Computed values

transition-state theory on RPBE//r2SCAN+rVV10 run on clean Si(001)-(2×1) surface, reaction NH3(g) → NH2* + H* (dissociative adsorption) at facing atoms of two dimer rows (bare Si and bare Si), 2.36 nm² cell (remark: r2SCAN+rVV10 missed its lab check on barriers; the path was followed in a higher electronic state) finished: lg(k/s⁻¹) for passage over the barrier from the adsorbed state at 1000 °C = 8.5